Ru₂MoTi₃ in #65 / r²SCAN+SOC / density of states within about 0.2 eV of the Fermi level: 0.744 states/eV per atom
ZnScAl₂ in #216 / r2SCAN / density of states within about 0.2 eV of the Fermi level: 0.624 states/eV per atom / Drude plasma energy (mean over directions): 7.042 eV / resistivity times mean free path, ρλ (mean over directions): 7.543 10⁻¹⁶ Ω m²
CdCaSi in #194 / LDA / density of states within about 0.2 eV of the Fermi level: 0.186 states/eV per atom / shear modulus (Hill average): 35.15 GPa / Young's modulus (Hill average): 86.44 GPa / elastic constant C11: 141.9 GPa / elastic constant C12: 50.05 GPa / elastic constant C13: 36.74 GPa
GaCuRhCa₂ in #44 / r2SCAN / density of states within about 0.2 eV of the Fermi level: 0.469 states/eV per atom